| Formula | Theory | Remark | Refractive index (1550 nm) |
|---|---|---|---|
| amorphous As0.37Se0.35Ge0.28 | r²SCAN with HSE06's shift | a learned potential made the glass | 3.390 |
| amorphous Te0.62Sb0.33Ge0.05 | r²SCAN with HSE06's shift | a learned potential made the glass | 4.920 |
| amorphous Se0.75S0.16Ge0.09 | r²SCAN with HSE06's shift | a learned potential made the glass | 2.473 |
| amorphous Te0.59Sb0.17Ge0.13Se0.11 | r²SCAN with HSE06's shift | a learned potential made the glass | 4.566 |
| amorphous Te0.75Ge0.15Sb0.1 | r²SCAN with HSE06's shift | a learned potential made the glass | 4.806 |
| amorphous Te0.59Ga0.27Se0.14 | r²SCAN with HSE06's shift | a learned potential made the glass | 3.533 |
| amorphous S0.75Ge0.19Se0.06 | r²SCAN with HSE06's shift | a learned potential made the glass | 2.081 |
| amorphous Te0.46Se0.26Ge0.17In0.11 | r²SCAN with HSE06's shift | a learned potential made the glass | 3.721 |